Calculated properties

H at the Σ7 (0001) twist GB in hcp Ru, 1.33 nm² per solute atom by DFT (r2SCAN) (remark: not checked against measurements) -> surface segregation energy from an interstitial site in bulk Ru, solute at its most stable site on either fracture surface (negative if bound) -0.96 eV
interfacial H at coincident Ru(0001)/TiN(001), A = 1.01 nm² per solute, coincidence lattice of 16:11 surface meshes, azimuthal rotation 4.3°, TiN strained by 3.1% and -0.2% by DFT (r2SCAN) (remark: not checked against measurements; an idealized interface, with no sites tried inside the TiN) -> free-surface segregation energy from an interstitial site in bulk Ru (negative if bound), solute on the Ru fracture surface -0.96 eV
interfacial B in the Ru(0001)/β-Si3N4(0001) coincidence-lattice supercell, A = 1.58 nm² per solute, coincidence lattice of 25:3 surface meshes, azimuthal rotation 30°, Si3N4 strained by 2.6% and 2.6% by DFT (r2SCAN) (remark: not checked against measurements; an idealized interface, with no sites tried inside the Si3N4; includes a transfer of charge that parted faces wouldn't have) -> E_seg,FS (interstitial site in bulk Ru, solute on the Si3N4 fracture surface, negative if favourable) -0.65 eV